Computed values

formula  system  method  remark  segregation energy relative to the film center (negative if favorable) [eV per La]
free-standing (001) slab of antipolar orthorhombic (Pbca) ZrO2 with 6 cation layers  clean film indexed on a 10.1 × 5.3 × 5.1 Å cell, 1 La_Zr with 1 interstitial H per 53 Å² surface supercell, dopants just beneath the outermost cation layer  one-shot HSE06 on r²SCAN+rVV10 orbitals and geometries  the same calculation in r2SCAN+rVV10 missed its lab check; includes a rearrangement of a face with the dopants in the middle  -1.218
vacuum-separated HfO2 (001) slab containing 6 cation layers and constructed from the monoclinic structure (space group P21/c)  2×1 surface cell, unpassivated surfaces, 1 La_Hf and 1 F_O co-doping per 53 Å² supercell, dopants in the first (outermost) cation layer  one-shot HSE06 on r²SCAN+rVV10 orbitals and geometries  the same calculation in r2SCAN+rVV10 missed its lab check  -3.033